First-principles data

Calculations on Al diffusion along the Rh(111)/O-terminated α-quartz SiO₂(0001) coincidence interface (near-coincidence 13:4 cell, rotated through 13.9°, SiO₂ layer under -1.5% and -1.5% in-plane strain) with DFT (r2SCAN) (remark: this method missed its lab check; an idealized interface) yield a relative energy of substitutional Al, referenced to the most stable Al state there of 0.00 eV.